Computed values

Formula  Symmetry  Case  Method  Remark  Result
molybdenite (MoS₂)  P6₃/mmc  Mo-site Sr  r2SCAN+rVV10 with HSE06 band edges  a lower state may be missing; such peaks were too low in GaN  emission maximum assuming radiative hole capture by a center of charge -2 0.88 eV
cubic Y2O3  Ia-3  P on O's site  r2SCAN with HSE06 band edges  such peaks were too low in GaN; this method missed its lab check on levels  emission maximum assuming radiative hole capture by a center of charge -1 2.29 eV
MgO  Fm-3m  interstitial B  r2SCAN with HSE06 band edges  a lower state may be missing; such peaks were too low in GaN  emission maximum assuming radiative hole capture by a center of charge 0 3.15 eV
α-AlF₃  R3̄c  F-site N  r2SCAN with HSE06 band edges  such peaks were too low in GaN  emission maximum assuming radiative hole capture by a center of charge -1 5.21 eV
ZnTe  F-43m  interstitial Ta  r2SCAN+rVV10 with HSE06 band edges  a lower state may be missing; such peaks were too low in GaN  emission maximum assuming radiative hole capture by a center of charge +1 1.03 eV
4H-SiC  -  Si-site Sc, on the 2a site with 4 C neighbours at a mean 1.88 Å  r2SCAN with HSE06 band edges + a polaron self-interaction correction  such peaks were too low in GaN; this method missed its lab check on levels  emission maximum assuming radiative electron capture by a center of charge 0 2.21 eV
cubic C  Fd3̄m  substitutional Ca atom  r2SCAN with HSE06 band edges  such peaks were too low in GaN  emission maximum assuming radiative electron capture by a center of charge 0 2.49 eV
tetragonal ordered Ge₀.₂₅Si₀.₇₅  P4̄m2  Ta interstitial, an ordered alloy  r2SCAN with HSE06 band edges  a lower state may be missing; such peaks were too low in GaN; this method missed its lab check on levels  emission maximum assuming radiative hole capture by a center of charge 0 0.42 eV
rutile (TiO₂)  -  Cu interstitial  r2SCAN with HSE06 band edges  a lower state may be missing; such peaks were too low in GaN  emission maximum assuming radiative hole capture by a center of charge +1 1.17 eV
Al1 As1  -  Al-site C  r2SCAN with HSE06 band edges  such peaks were too low in GaN; this method missed its lab check on levels  emission maximum assuming radiative hole capture by a center of charge 0 1.10 eV
monoclinic B4 C1  Cm  C-site N, on the 2a site with 4 B neighbours at a mean 1.56 Å  r2SCAN with HSE06 band edges  such peaks were too low in GaN; this method missed its lab check on levels  emission maximum assuming radiative hole capture by a center of charge -1 1.79 eV
MgAl₂O₄ spinel  -  O-site C  r2SCAN with HSE06 band edges  such peaks were too low in GaN  emission maximum assuming radiative electron capture by a center of charge +1 2.80 eV
rutile GeO₂  -  F interstitial  r2SCAN with HSE06 band edges  a lower state may be missing; such peaks were too low in GaN  emission maximum assuming radiative hole capture by a center of charge -1 0.73 eV
alpha-Si3N4  P31c  Al on Si's site, on the 6c site with 4 N neighbours at a mean 1.73 Å  r2SCAN with HSE06 band edges + a polaron self-interaction correction  such peaks were too low in GaN; this method missed its lab check on levels  emission maximum assuming radiative electron capture by a center of charge 0 4.26 eV
monoclinic ordered Sc₀.₁₂₅Al₀.₈₇₅N  Cm  Ru interstitial, an ordered alloy  r2SCAN with HSE06 band edges  a lower state may be missing; an unsure finite-size correction; such peaks were too low in GaN  emission maximum assuming radiative hole capture by a center of charge +1 1.83 eV
CuAu-ordered Ga₀.₅Al₀.₅As  P4̄m2  Al-site Au, an ordered alloy  r2SCAN with HSE06 band edges  such peaks were too low in GaN  emission maximum assuming radiative hole capture by a center of charge -2 0.96 eV